According to r²SCAN+rVV10, hexagonal MgCsI3 (space group P63/mmc) has a net magnetization of 0.00 μB/atom.
At the r2SCAN level, cubic AlIn7P8 (space group F-43m) shows a net magnetization of 0.00 μB/atom.